Simulation summary

With r2SCAN with spin–orbit coupling, we obtain for ReO2Cl3 [Pnnm, no. 58] a valence-band spin-splitting energy of 0.00 meV, an α (VB spin splitting) of 0.00 eV Å, a conduction band spin-splitting energy of 0.00 meV and a spin-splitting coefficient αCB of 0.00 eV Å.